Computed values

crystal; space group; system; theory; result
(100)-oriented ordered AlP0.2Sb0.8 surface; I-4; thickness t = 14.2 Å; DFT (r2SCAN); CBM depth below vacuum 4.43 eV
CuAsSe; Pnma; neutral missing Se atom, supercell size: 24 atoms, reference: pure elements; r2SCAN+SOC; ΔEf 2.05 eV